Simulation summary

- hexagonal Li₄Pd₂HF (P-6m2, no. 187): r²SCAN resistivity at 300 K of a square wire 8 nm wide in r2SCAN 10.3 μΩ cm